alpha-Al₂O₃, aluminum-site hafnium neighboring an aluminum vacancy (Hf(Al)–V(Al)), charge -3, spin 1/2, about C1 symmetry, nucleus: Hf with 6 O at 1.91 to 2.26 Å, part of the defect and with the most spin by HSE06 (remark: hardly checked against measurements for such a metal; the orbital term is left out, and may be large; the isotropic part lacks core polarization) -> ¹⁷⁷Hf isotropic hyperfine parameter a_iso -119 MHz, ¹⁷⁷Hf dipolar HFC A_dip (A∥ = A_iso + 2A_dip) -20.2 MHz
I atom transfer from adsorbed MoOI₃ to the Si-terminated Mo₅Si₃(110) surface, leaving MoOI₂* by harmonic transition-state theory on optB88-vdW//rev-vdW-DF2 (remark: the same calculation in rev-vdW-DF2 missed its lab check on barriers; the barrier may be too low, as DFT didn't follow the whole path) -> log10(kf/s⁻¹) at 200 °C 10.1, log10(kf/s⁻¹) at 300 °C 10.5, log10(kf/s⁻¹) at 400 °C 10.8, log10 of the reverse reaction rate per site in s⁻¹ at unit coverages and 300 °C 2.0
OH⁻-mediated Si–O bond scission in aqueous SiF₃-OZr(OH)₃ (a molecular model of zirconium silicate), 3 further explicit waters, etchant at 1 mol/L, associative path by r2SCAN-D4/SMD//B3LYP-D4 (remark: this method missed its lab check; includes the metal's uptake of water; the metal may hold too few waters; forms with a further bridge, which can be much lower, were left out) -> Gibbs free energy of the third intermediate (adduct) relative to the separated reactants at 25 °C -83.1 kJ/mol, Gibbs free energy change at 25 °C on going from the separated reactants to transition state 4 (breaking of the Si-O bond) -50.6 kJ/mol, G_rel of the product complex (25 °C, reference: infinitely separated reactants) -82.5 kJ/mol
monoclinic HfO₂, hafnium-site lutetium neighboring hafnium-site scandium (Lu(Hf)–Sc(Hf)), charge -1, spin 1/2, about C1 symmetry, nucleus: O with 3 Hf at 2.04 to 2.19 Å, 2.71 Å from the atom with the most spin by HSE06 (remark: this charge is never the stable one; the sign means little, as η is near 1) -> CQ(¹⁷O) -1.53 MHz, EFG asymmetry parameter η 0.96
amorphous phase of InGaZnO₄, reaction Ga-O + H2O → Ga-OH + H-O of one molecule with one Ga-O bond, at one 1.91 Å bond picked for a low transition state, with the attacked Ga bonded to 5 O, and the leaving O to 2 Ga and 1 In at angles of 104° and 105° to the bond by r2SCAN+rVV10 (remark: this method missed its lab check on reaction energies; a learned potential made the glass; other bonds change too; the search is unsure in glasses with a metal) -> reaction free energy (25 °C, 1 bar of each gas) -0.09 eV, reaction free energy (400 °C, 1 bar of each gas) 0.57 eV, reaction free energy (900 °C, 1 bar of each gas) 1.42 eV
substitution equilibrium [Ge(C₂O₄)(OH)₄]²⁻ + C₂H₂O₄ ⇄ [Ge(C₂O₄)₂(OH)₂]²⁻ + 2 H₂O in aqueous medium, ligand, in any protonation state: oxalate by r2SCAN-D4/SMD//B3LYP-D4 with no outer waters (remark: not checked against measurements, and ωB97M-V/SMD's mean absolute error on binding constants is 9.3 log units) -> log K at 25 °C 16.7
bare Pt(111) surface, O atom (in CO; bonded to C) of reacted Mo(CO)6 (split into C5MoO5 (on Pt) and CO (on Pt)), coverage 0.94 per nm² by r2SCAN on r2SCAN+rVV10 geometries (remark: other products may be lower) -> O Bader charge (ground state) -1.10 e, Bader charge on core-ionised O, counting the hole's positive charge -0.69 e, adsorbate Bader electron gain in the core-hole state (overstates charge transfer) 0.96
rutile GeO₂ (No. 136), interstitial zinc atom (Znᵢ), in the lowest form on its migration path by PBEsol (remark: not checked against measurements) -> lowest of the three principal elastic dipole components, charge +2, Fermi level pinned to the VBM (positive = lattice dilation) 10.1 eV, intermediate principal double-force moment of the defect (elastic dipole, positive = expansive), charge +2, Fermi level at the top of the valence band 21.8 eV, largest elastic dipole eigenvalue at charge +2, Fermi energy at the valence-band maximum (positive if the lattice expands) 29.7 eV